{"compound": "AlN", "system": "-2.4% [11-20] uniaxial strain", "method": "MEAM (force field)", "ΔE vs. the undeformed cell [meV per atom]": 3.945, "uniaxial stress (tension positive) [GPa]": -5.280}
{"compound": "W2VTiN2", "space_group": "C222_1", "system": "(001)-plane biaxial strain: -2%", "method": "r2SCAN meta-GGA", "longest W–X distance (X = first-shell neighbor) [angstrom]": 2.132, "strain along the (001) plane normal [%]": 1.407}
{"compound": "Mg4TeSe3", "space_group": "R3m", "system": "(0001)-plane biaxial strain: -3%", "method": "GGA-PBE", "calculated Eg^dir [eV]": 1.366}
{"compound": "Ga2PdLi", "space_group": "Fm-3m", "method": "GGA-PBEsol", "wavenumber of the lowest-lying optical phonon at the Brillouin zone centre (negative if imaginary) [cm-1]": 147.7}